{"compound": "the gas-phase dissociative ionization e⁻ + HfCp(NMe2)3 → Hf(NMe2)3⁺ + Cp + 2 e⁻", "method": "B2GP-PLYP-D3(BJ)//ωB97X-D3(BJ)", "remark": "not checked against measurements", "thermochemical threshold energy at 0 K [eV]": 9.69}
{"compound": "the gas-phase ion-pair formation e⁻ + AlMe2(OCH2CF3) → AlMe(OCH2CF3)⁺ (rearranged) + CH3⁻ + e⁻", "method": "r2SCAN-D4//ωB97X-D3(BJ)", "remark": "not checked against measurements", "thermochemical threshold energy at 0 K [eV]": 9.51}
{"compound": "electron-attachment-induced fragmentation of vapor-phase MgI2 into MgI⁻ and neutral I", "method": "ωB97M-V//ωB97X-D3(BJ)", "remark": "not checked against measurements", "thermochemical threshold energy at 0 K [eV]": 1.55}
{"compound": "gas-phase ion-pair formation e⁻ + BH2(NEt2) → BH(NEt2)⁺ + H⁻ + e⁻", "method": "PBE0-D3(BJ)//ωB97X-D3(BJ)", "remark": "not checked against measurements", "thermochemical threshold energy at 0 K [eV]": 9.88}